First-principles data

We ran r²SCAN on SrPd2Ga3 (No. 191) and found that its formation energy is -0.65 eV per atom.
When Zr5Si2Sb2 (Cmce) is calculated with r²SCAN, the atomic volume is 20.9 Å³ per atom.